Computed values

Y6Bi3TeSe2 in C2/m, (010) surface, 6.4 Å film by r2SCAN+SOC -> surface energy 0.99 J/m²
Pt7Mg3 in C2/m, (100) surface, 20.8 Å film by SevenNet-0 (machine-learned potential) -> surface energy 1.32 J/m²
GaInHf4N2 in P-6m2, (11-20) surface, 6.4 Å film by DFT-HSE06 (remark: doubtful: it includes the strain energy of another functional's geometry) -> surface energy 1.89 J/m²
Ru2SrGe2 in I4/mmm, (100) surface, 8.6 Å film by DFT (LDA) -> surface energy 1.88 J/m²
PtCs2F6 in Fm-3m, (110) surface, 12.7 Å film by vdW-DF-C09 (remark: doubtful: it includes the strain energy of another functional's geometry) -> surface energy 0.30 J/m²
PdK2F4 in C2/m, (110) surface, 5.0 Å film by DFT (LDA) -> surface energy 0.46 J/m²
ScFe4P2 in P42/mnm, (001) surface, 8.8 Å film by DFT-r2SCAN (remark: doubtful) -> surface energy 1.91 J/m²
GaOsNbMg in F-43m, (110) surface, 11.0 Å film by DFT-PBEsol -> surface energy 2.02 J/m²